S substituting for Al at the coincidence interface of Al3Sc(111) with Si-terminated 3C-SiC(111), interfacial solute density of one atom per 1.16 nm², 4:13 surface cells in coincidence at 13.9°, SiC side strained by 4.1% and 4.1%; RPBE (remark: not checked against measurements; an idealized interface, with no sites tried inside the SiC); segregation energy from a substitutional site in bulk Al3Sc (negative if bound) (most stable site): -1.55 eV
Si$_{0.5}$Ge$_{0.5}$(100)-(2×1), with one H on each dimer atom, etch step (*Ge)2(*SiH)GeH + HF(g) + H2O(g) → (*Ge)2(*SiH)GeF + H2(g) + H2O(g) (HF replacing H, with H2O as the proton's relay), in-plane supercell area: 1.22 nm2; rev-vdW-DF2//r2SCAN+rVV10 (remark: r2SCAN+rVV10 missed its lab check on barriers; one random arrangement of the alloy); activation barrier (from the adsorbed state): 1.29 eV; transition-state energy (relative to the separated reactants): 0.62 eV; reverse barrier (from the adsorbed products): 1.47 eV; overall barrier (largest rise from any state to a later one, desorption included): 1.29 eV
wurtzite Al$_{0.75}$Sc$_{0.25}$N co-doped with Ca (4.17% of cation sites) and Zr (4.17% of cation sites), unstressed, disorder represented by a single Al$_{32}$Sc$_{12}$Zr$_{2}$Ca$_{2}$N$_{48}$ quasirandom cell; r2SCAN+rVV10; static permittivity perpendicular to c (at fixed strain): 9.62; static permittivity along c (at fixed strain): 13.05
reaction Sc(acac)* → Sc(CH3C(O)CHC(CH2)O)* + H* on Al/Sc-terminated Al3Sc(111), acac: acetylacetonate; RPBE//rev-vdW-DF2 (remark: this method puts whole depositions too far uphill); reaction energy (each species adsorbed separately): 0.51 eV
SiH4 adsorbed on fluorinated wurtzite ZnO(0001), with 5.6 bridging F per nm², coverage 0.92 per nm², intact; HSE06-D3//r2SCAN+rVV10 (remark: not checked against measurements; the slab has an unscreened polarization field; a bond of the surface opens); adsorption energy (negative if bound): -0.53 eV
InGaZnO$_{4}$ (amorphous), O atom (bonded to 2 In, 1 Ga and 1 Zn; 3.98 Å from the defect) at interstitial H (charge +1; as a hydroxyl; nearest metals Zn at 2.2 Å, In at 2.6 Å, Ga at 2.7 Å, In at 2.8 Å and Ga at 2.9 Å); LAK on r2SCAN geometries (remark: such values missed their lab check; a learned potential made the glass); quadrupole coupling C_Q of ¹⁷O: 2.81 MHz
CH$_{3}$NH/ε-TaN(10$\bar{1}$1) (N-terminated surface); r2SCAN+rVV10//rev-vdW-DF2 (remark: the same calculation in rev-vdW-DF2 missed its lab check); formation energy (against CH4(g), NH3(g) and H2(g)): -1.04 eV
Mg-substituted Pbca ZrO$_{2}$ (antipolar orthorhombic), Mg/(all cations) = 6.25%, compensating O vacancy site fraction = 3.12%, unstressed, disorder represented by a single Zr$_{30}$Mg$_{2}$O$_{62}$ quasirandom cell; HSE06 on r2SCAN+rVV10 geometries (remark: not checked against measurements); calculated band gap (counting any defect levels): 5.26 eV
Ni-Al compound NiAl [Pm$\bar{3}$m], freestanding nanowire (growth direction [100], diameter 2.14 nm), 88-atom Al$_{44}$Ni$_{44}$ repeat unit; PBEsol on rescaled r2SCAN geometries; density of states at the Fermi level: 0.469 states/(eV atom)
bixbyite In$_{2}$O$_{3}$ [Ia$\bar{3}$], complex of a Ge-for-In substitution and an interstitial F atom, charge +1, spin 1/2, on the In site with 6 O at a mean 2.18 Å, about C1 symmetry, nucleus: In with 1 F at 2.14 Å and 6 O at 2.14 to 2.29 Å, 2.29 Å from the atom with the most spin; r2SCAN on HSE06 geometries (remark: a lower, rearranged state exists; the isotropic part lacks core polarization); isotropic ¹¹⁵In hyperfine coupling a: -31.6 MHz; axial ¹¹⁵In hyperfine coupling b (A∥ = a + 2b): -1.04 MHz
Re(0001) with 8.6 O per nm² on its terrace, etch step *ReO + *O → ReO2(g) (the Re is an adatom, and takes O from the terrace), 1.05 nm² cell; transition-state theory on r2SCAN+rVV10 (remark: not checked against measurements; the products lie above the transition state); log10 of the rate constant of crossing the barrier in s⁻¹ (25 °C): -4.4; log10 of the rate constant of crossing the barrier in s⁻¹ (250 °C): 2.9; log10 of the rate constant of crossing the barrier in s⁻¹ (600 °C): 6.8
amorphous phase of TiO$_{2}$, one Ne atom, at the migration bottleneck of one glass model, inside a ring with 5 Ti and 5 O members, centred 1.34 Å from the nearest atom before gas insertion, tightest contact 2.27 Å from guest Ne to host O; rev-vdW-DF2 on r2SCAN+rVV10 geometries (remark: not checked against measurements; a learned potential made the glass; bonds of the glass change; the top is approximate, as no saddle converged); barrier to permeation (highest point of the easiest path through the glass, relative to the free gas): 2.13 eV; barrier to diffusion (highest point of the easiest path through the glass, relative to the lowest site): 1.79 eV